Crystal  System  Method  m_Co, magnetic moment of the Co solute [Bohr magnetons]
cobalt at the symmetric [1-10] tilt boundary Σ3 (112) of fcc rhodium  substituted for Rh, areal solute concentration 2.83 atoms/nm²  LDA  1.37